When orthorhombic Ba₃TaAs₃O (Pnma) is calculated with r²SCAN+rVV10, the phonon free energy at 50 K is 28 meV atom⁻¹, the phonon free energy at 100 K is 22 meV atom⁻¹, the phonon free energy at 200 K is -3 meV atom⁻¹, the phonon free energy at 298 K is -38 meV atom⁻¹, the phonon free energy at 600 K is -190 meV atom⁻¹ and the phonon free energy at 1000 K is -451 meV atom⁻¹.